First-principles data

Crystal, Space group, Method, Lightness in the CIE L*a*b* color space, CIELAB red-green coordinate a*, CIELAB b*, CIELAB chroma C*
TlSe-type In0.5Ga0.5Te, -, r2SCAN+rVV10, 74, 0.00, -5, 5
B10FeTh2, No. 55, DFT (r2SCAN), 69, -1, 1, 1
Ca2In3Pd2, No. 12, DFT (r2SCAN), 80, -1, 6, 6
Heusler AuCuZn2, No. 225, DFT (r2SCAN), 85, 23, 17, 29
CuSiY, No. 109, DFT (r2SCAN), 72, 6, 25, 26
Ba2Mg3Sr2, No. 166, DFT (r2SCAN), 76, 0.00, 3, 3
MgPt6Zn8, No. 148, DFT (r2SCAN), 81, 6, 1, 6
Ba2BiPd4Sb3, No. 115, r2SCAN+rVV10, 71, 14, 21, 25
Al3Gd2Ru, No. 194, DFT (r2SCAN), 79, -2, 4, 5
Ag3Ga2Sn, No. 63, DFT (r2SCAN), 90, 1, 3, 4
Ir2MoTa, No. 139, DFT (r2SCAN), 81, -2, -1, 2
Al9Au2Ba3, No. 71, DFT (r2SCAN), 81, -2, -2, 3
L21 Pt2ScSn, -, DFT (r2SCAN), 73, 16, 18, 24
Ir5Sc4Zr, No. 123, DFT (r2SCAN), 77, 3, 16, 16
CrMgNO, No. 123, DFT (r2SCAN), 58, 0.00, -7, 7
AlCu3Zn4, No. 12, DFT (r2SCAN), 86, -1, -2, 2
Ca4PdIn, C2/c, DFT (r2SCAN), 84, -1, 7, 7
Ca5In, No. 123, DFT (r2SCAN), 87, -3, 19, 19
In12SbSn3, No. 123, DFT (r2SCAN), 94, 0.00, 0.00, 0.00
IrMo2V5, No. 139, DFT (r2SCAN), 81, 3, 3, 4
Ca2Sn3, No. 64, DFT (r2SCAN), 78, 2, -4, 5
BaGa4PdPt2, No. 166, DFT (r2SCAN), 82, -1, 25, 25
Ca2Sc2Sn2O, I4/mmm, DFT (r2SCAN), 70, 0.00, -2, 2
LaPdCuGe2, P4/nmm, DFT (r2SCAN), 74, 2, 5, 6